crystal, functional, distance to the nearest Rh atom (at the easiest hop's saddle) [Å], height above the clean surface's outermost atom (at the easiest hop's saddle) [Å], Bader charge (at the easiest hop's saddle) [e], magnitude of its Hirshfeld spin moment (at the easiest hop's saddle) [μB]
P adatom on Rh(110), PBEsol, 2.20, 0.85, 0.12, 0.00